HgKSb (#194), neutral Hg monovacancy (V_Hg), vs. pure elements, 24 atoms/cell
functional: DFT-PBE
remark: doubtful
formation energy: 1.5 eV

δ′-niobium nitride(10-10) surface, thickness t = 7.7 Å
functional: DFT-PBEsol
work function: 3.7 eV
measured: NbN (phase not stated): work function 3.92 eV

Al4PdZn (#166), neutral antisite Pd on the Zn sublattice (Pd_Zn), 24-site supercell
functional: DFT-PBEsol
mean outward shift of the defect site's first shell of neighbours: -0.035 Å
largest shift of a host atom: 0.036 Å

Sn2CGe (R3m)
functional: DFT-PBEsol
density of states within about 0.2 eV of the Fermi level: 0.194 states/eV per atom
mean Fermi velocity: 4.361 10⁵ m/s